DFT results

With r2SCAN+rVV10, we obtain for initially clean Ge(100)-p(2×2) with buckled dimers after adsorption of 1.6 H atoms per nm² (1.28 nm² cell) (remark: from a provisional projection) a mean ICOHP of the intact Ge–Ge back bonds before modification, for surface Ge bonded to 1 H of the added atoms of -4.86 eV and an ICOHP_avg,after of retained Ge–Ge back bonds for surface Ge coordinated by 1 added H of -5.01 eV.